With DFT (r2SCAN), we obtain for a (010)-oriented surface of InGaNAs (Cm) (film thickness 5.5 Å) a mean nearest-neighbor separation of 2.087 Å, a height difference between the highest and lowest nuclei in the film of 4.743 Å and a separation of the closest pair of atoms of 1.838 Å.